Calculated properties

compound & space group & method & result \\
\hline
CaPd$_{6}$Bi$_{2}$ & P$\bar{3}$m1 & DFT-r2SCAN & bare intraband plasma frequency ħω_p 4.97 eV; minimum unscreened plasma energy over polarizations 4.33 eV; lowest plasmon energy ħω_pl 11.04 eV; localized surface plasmon resonance quality factor −ε$_{1}$/ε$_{2}$ at 633 nm 0.40; solar absorptance of an opaque sample 39 %; visible light transmittance of a 10 nm film 32 % \\
HfNiRhPd & Pmmm & DFT-r2SCAN & absolute local spin moment on Ni including SOC 0.50 Bohr magnetons; absolute local spin moment on Rh including SOC 0.20 Bohr magnetons; total spin moment (SOC included) 0.61 μB per formula unit \\